DFT results

When a neutral Cr-site vacancy (site 3 of 5) in Cr5N4NbTa2 [P4mm] (48-atom cell, μ_i = μ_i(pure element)) is calculated with r²SCAN (remark: doubtful: it includes the strain energy of another functional's geometry), the formation enthalpy is 2.54 eV.
We ran r²SCAN+SOC on a neutral Ge-on-Pd antisite (4-fold site) in CaPd2GaGe [P4/nmm] (30-atom cell, from the pure elements) (remark: doubtful: it includes the strain energy of another functional's geometry) and found that its formation enthalpy is 1.06 eV.